First-principles data

| formula | symmetry | method | B_0 [GPa] |
|---|---|---|---|
| YSc2In2N5 | Imm2 | DFT (r2SCAN) | 190 |
| B2 RhY | No. 221 | DFT (r2SCAN) | 117 |
| Sr2MgBiO6 | Fm-3m | DFT-PBE | 104 |
| ordered MoAs0.5P0.5 | No. 187 | MACE-MPA-0 (machine-learned potential) | 216 |